Calculated properties

At the WC level, Al2STe2 (space group Imm2, orthorhombic) shows a hole effective mass (harmonic mean over directions) of 0.588 m0.
According to r²SCAN, Ni2In2Ge (nickel indium germanide) (space group P-3m1, trigonal) has a DOS near E_F (about ±0.2 eV) of 0.348 states/eV per atom, a ħω_p (directional average) of 4.953 eV, a basal-plane Drude plasma energy ħω_p of 5.638 eV, a c-axis Drude plasma frequency of 3.166 eV, a product of resistivity and electron mean free path, averaged over directions of 16.00 10⁻¹⁶ Ω m² and an in-plane ρ_0 × λ (⊥ c) of 12.63 10⁻¹⁶ Ω m².